DFT results

Crystal; Space group; Case; Method; Remark; Isotropic hyperfine parameter a for ²⁷Al [MHz]; ²⁷Al anisotropic hyperfine constant b (A∥ = a + 2b) [MHz]
wurtzite AlN; P63mc, no. 186; complex of a Mg dopant on an Al site and a vacancy on the Al sublattice (Mg_Al–V_Al), charge 0, spin 1, about Cs symmetry, nucleus: Al with 4 N at 1.87 to 1.88 Å, 5.11 Å from the atom with the most spin, mean of 2 alike; DD-PBE0 on HSE06 geometries; "the ground state is unsure; may be spin-contaminated; the isotropic part lacks core polarization"; -14.4; 0.68